AlB3N4 (space group Pm) by rev-vdW-DF2 -> ΔE_f -1.10 eV per atom
tungsten trisulfide (WS3) (space group P4/nmm) by PBEsol -> B_0 36 GPa